Computed values

Crystal & Case & Theory & Remark & Ground-state q_Bader(O) [e] & Final-state Bader charge of O, including the core-hole charge [e] & Bader electrons gained by the adsorbate upon core-hole creation (overestimates the charge transfer) \\
\hline
amorphous SiO2 with a surface OH density of 4.1 nm⁻² & O atom (in a molecule with no bond to the surface; bonded to C; accepting 2 H bonds from O) of intact adsorbed butanal, adsorbate coverage of 0.69 per nm² & r2SCAN on r2SCAN+rVV10 geometries & one small patch, and a learned potential made the glass; the surface is metastable, as it has a lower form; at best metastable, as a reacted form is lower & -1.19 & -0.69 & 0.10 \\